formula & symmetry & case & functional & density of states within about 0.2 eV of the Fermi level [states/eV per atom] & energy relative to the unstrained cell [meV/atom] & mean in-plane stress, positive in tension [GPa] \\
\hline
LiSc$_2$Ga$_2$ & No. 127 & -1.2% equibiaxial strain in (100) & DFT-PBE & 0.758 & 2.138 & -1.405 \\